Calculated properties

Compound, Symmetry, Case, Method, Remark, Result, measured
LiS2Sc, No. 187, -, PBEsol, doubtful, volume 20 Å³ per atom, -
Cs3RbCl4, Cmmm, "+2% biaxial strain in the (001) plane, other dimensions held", HSE06@PBE, -, computed smallest direct gap 6.016 eV, -
Y2CaSe4, Fd-3m, -, PBE, -, bulk modulus 48 GPa, -
Hf2O8TiZr, No. 12, -0.75% biaxial strain in the (001) plane, PBE, -, computed smallest direct gap 2.497 eV, -
AlAuBr4, No. 166, -, r2SCAN, doubtful: it includes the strain energy of another functional's geometry, energy of formation -0.5 eV per atom, -
BaCoF4, No. 36, +0.5% biaxial strain in the (001) plane, r2SCAN, -, longest distance from Ba to its first shell of neighbours 2.818 Å; strain normal to the (001) plane -0.591 %, -
R-Nb2O5, No. 12, +1% uniaxial strain along [100], PBE, -, mean electron mass 0.57 electron masses, "Nb2O5 (α): electron mass = 4 m_e (oxygen-deficient, n-type, Seebeck effect)"
alpha-Cl2Mg, -, -, PET-OMat-S+D3(BJ) (machine-learned potential), -, bulk modulus 26 GPa, -
MgSe3Ti, No. 99, -, rev-vdW-DF2, -, energy of formation -0.8 eV per atom, -
Al3PtRu4Ti2, No. 160, +3% uniaxial strain along [0001], LDA, -, "density of states within about 0.2 eV of the Fermi level 0.355 states/eV per atom; energy relative to the unstrained cell 10.51 meV/atom; uniaxial stress, positive in tension 8.107 GPa", -
Hf2AlB2, Cmmm, -, SevenNet-l3i5 (machine-learned potential), -, lowest optical phonon at the zone centre (negative if imaginary) 125.2 cm⁻¹, -
Se3TeV2, -, "freestanding sheet, +2.4% biaxial strain in its plane", r2SCAN, -, largest spin moment on one atom 1.263 μB, -
NbSi4Ti3, No. 47, -, PBEsol, -, density of states within about 0.2 eV of the Fermi level 0.581 states/eV per atom; shear modulus (Hill average) 44.93 GPa; Young's modulus (Hill average) 122.5 GPa, -
B2FeNi, No. 74, +1.5% biaxial strain in the (001) plane, PBE, -, density of states within about 0.2 eV of the Fermi level 0.408 states/eV per atom; spin polarisation near the Fermi level -46.85 %; largest spin moment on one atom 0.893 μB, -
Sr2V4O9F2, C2/m, -, PBE+U, -, lattice constant a 14.71 Å; lattice constant b 3.889 Å; lattice constant c 10.11 Å; β of the conventional cell 133.0 °, -
K2NiO2, No. 139, -1% biaxial strain in the (001) plane, PBE+U, -, net moment 0.4 μB per atom, -